Simulation summary

* C5H4N2O3Se2 in P-1, on the lattice of C5H4N2O3S2: HSE06+D3(BJ) (remark: doubtful) mh* (harmonic average over directions) 2.615 m_e